Simulation summary

a-InGaZnO₄ (low density, 5.53 g/cc), H atom (neighbours Zn at 1.78 Å (which has 4 O), In at 2.15 Å (6 O); nearest O at 2.10 and 2.46 Å) at interstitial H (charge 0; as H on metal; nearest metals Zn at 1.8 Å, In at 2.2 Å, In at 3.0 Å, Zn at 3.1 Å and Zn at 3.3 Å)
functional: DFT-r2SCAN
remark: a learned potential made the glass; the structure isn't a minimum in HSE06; this form is never the stable one in HSE06
s-projected atomic spin population (PAW sphere): 0.216 electrons